{"formula": "clean Rh(111)", "case": "Br atom (bonded to 3 Rh of the surface) of reacted HBr (split into Br (on Rh) and H (on Rh)), coverage = 1.01/nm2", "xc": "r²SCAN on r²SCAN+rVV10 geometries", "remark": "other products may be lower", "Br Bader charge (ground state) [e]": -0.27, "Bader charge on Br in the core-hole state, including the charge of the hole [e]": 0.07, "extra electrons in the adsorbate's Bader volumes with the core hole relative to the ground state (overestimate of charge transfer)": 0.67}